NbSe₂(0001) on a CsHgF₃(110) substrate
functional: r2SCAN+rVV10
shortest interatomic distance across the interface: 2.76 Å
dipole potential step across the interface: -0.0904 eV

Fm-3m Ag(100) on Cmcm ZrSi2(010)
functional: r2SCAN+rVV10
work per unit area to separate the interface into two free surfaces: 2.26 J m⁻²
shortest interatomic distance across the interface: 2.50 Å
contact potential difference Φ(Ag) − Φ(ZrSi₂): 0.0876 eV

Mg₃Sb₂(101̄1) on top of CuInSe₂(110)
functional: r2SCAN+rVV10 with HSE06 band edges
VBM of Mg₃Sb₂ relative to CuInSe₂: 0.697 eV
CBM of Mg₃Sb₂ relative to CuInSe₂: 0.473 eV

Fm-3m Pt(111) on P63mc CdSe(10-10)
functional: r2SCAN+rVV10
shortest interatomic distance across the interface: 2.43 Å
dipole potential step across the interface: 0.753 eV

SrO₂(001) on top of Ba₂MgWO₆(100)
functional: r2SCAN+rVV10 with HSE06 band edges
VBM of SrO₂ relative to Ba₂MgWO₆: 0.892 eV
CBM of SrO₂ relative to Ba₂MgWO₆: 1.31 eV

CdSiAs₂(101) on top of PdSe₂(001)
functional: r2SCAN+rVV10 with HSE06 band edges
VBM of CdSiAs₂ relative to PdSe₂: -0.149 eV

Au(111)/ZnWO₄(010) (wolframite type) stack
functional: r2SCAN+rVV10
equilibrium interface separation deq: 2.58 Å

Lu₂Ti₂O₇(100) on a TaON(100) substrate
functional: r2SCAN+rVV10
work per unit area to separate the interface into two free surfaces: 1.54 J m⁻²
shortest interatomic distance across the interface: 1.92 Å
dipole potential step across the interface: -0.473 eV

Mg(0001)–1L PbI₂ interface
functional: r2SCAN+rVV10 with HSE06 band edges
remark: this method failed a lab check: a barrier's change between two contacts, against spectra
barrier height ΦBp: 2.86 eV

Cd(0001)/CaF₂(111) (fluorite type) stack
functional: r2SCAN+rVV10 with HSE06 band edges
barrier height ΦBn: 3.44 eV

Ge(100) on top of BeO(112̄0), lattice match 2
functional: r2SCAN+rVV10 with HSE06 band edges
VBM of Ge relative to BeO: 4.56 eV
CBM of Ge relative to BeO: -4.36 eV

Ba₂ZnN₂(110) on an AgAlTe₂(110) substrate
functional: r2SCAN+rVV10
work per unit area to separate the interface into two free surfaces: 0.894 J m⁻²
shortest interatomic distance across the interface: 1.84 Å
dipole potential step across the interface: -2.10 eV

Sb(0001)/Ta₂C(011̄1) (anti-CdI2 type) stack
functional: r2SCAN+rVV10
reversible work per unit area to separate the interface into two free surfaces: 1.41 J m⁻²
wetting angle θ: 0 deg
equilibrium interface separation deq: 2.31 Å

KCl(100) on a BaSnO₃(100) substrate
functional: r2SCAN+rVV10
work per unit area to separate the interface into two free surfaces: 0.883 J m⁻²
shortest interatomic distance across the interface: 2.54 Å
dipole potential step across the interface: -0.604 eV

P-3m1 Pr2O3(0001) on P4mm BaTiO3(100)
functional: r2SCAN+rVV10
work per unit area to separate the interface into two free surfaces: 1.62 J m⁻²
shortest interatomic distance across the interface: 1.79 Å
dipole potential step across the interface: -0.650 eV

Al(111) on a Zr₂Se(010) substrate, lattice match 2
functional: r2SCAN+rVV10
work per unit area to separate the interface into two free surfaces: 2.23 J m⁻²
shortest interatomic distance across the interface: 2.69 Å
contact potential difference Φ(Al) − Φ(Zr₂Se): 0.284 eV